Computed values

compound	symmetry	system	functional	remark	result
SnTiS<sub>2</sub>Se<sub>2</sub>	Imm2	point defect In<sub>Ti</sub>, 1 in 6	PBEsol	-	ΔE<sub>sub</sub> 2.71 eV
Fe<sub>2</sub>CoPdNi<sub>2</sub> intermetallic	C2/m	-	PBEsol	-	lattice parameter along the a axis 8.268 Å; lattice parameter b 2.556 Å; unit cell dimension c 7.171 Å; D<sub>calc</sub> 9.490 g/cm³; nearest-neighbor distance averaged over all atoms 2.483 Å; conventional unit cell angle β 114.4 degrees
AsTe<sub>2</sub>	P2<sub>1</sub>	point defect Va<sub>Te</sub><sup>0</sup> (site 1 of 4), 36-atom cell, As-rich	rVV10	-	E<sub>form</sub> 1.05 eV
magnesium cadmium selenide (Mg<sub>3</sub>CdSe<sub>4</sub>)	P-43m	point defect Cd<sub>Mg</sub><sup>0</sup>, 32-atom cell	PBEsol	-	calculated max. energy gap near E<sub>F</sub> 1.801 eV; calculated energy gap between occupied and unoccupied states 1.801 eV
Ti5In2Bi	I4/mmm	(100) surface, 10.4 Å film	HSE06	-	electronic density of states near the Fermi level (within about 0.2 eV) 0.598 states/eV per atom
Ta4Co5Sb5	I-4	Fe substituting for Co (7-fold site), 1 in 10	r2SCAN	-	lattice parameter along the a axis 9.273 Å; unit cell dimension c 5.919 Å; mean dopant-site bond length (CN = 7) 2.548 Å; ΔV/V (per-atom volumes) 0.350 %
CuC<sub>4</sub>N<sub>2</sub>H<sub>4</sub>Cl<sub>2</sub>	-	free-standing 2D crystal	HSEsol	-	calculated max. energy gap near E<sub>F</sub> 2.872 eV; calculated energy gap between occupied and unoccupied states 2.872 eV; largest local magnetic moment (spin contribution) 0.676 Bohr magnetons
La<sub>2</sub>ScZn intermetallic	P4mm	(110) face, 5.0 Å film	HSE06	-	work function φ 2.99 eV
calcium rhodium germanide (CaRhGe<sub>2</sub>)	C2/m	-	MS-B86bl	-	electronic density of states near the Fermi level (within about 0.4 eV) 0.484 states/eV per atom
strontium palladium antimonide (SrPd<sub>2</sub>Sb)	Pnma	(001) face, 9.5 Å film	PBEsol	-	work function φ 3.58 eV
MgCa<sub>3</sub>SO<sub>3</sub>	Amm2	-	mTASK	doubtful	electron effective mass m* 0.60 m0
In5Al3As8	Cm	neutral In vacancy (site 2 of 5), 32-atom cell, from the pure elements	PET-OMat-S (machine-learned potential)	-	E<sub>form</sub> 3.04 eV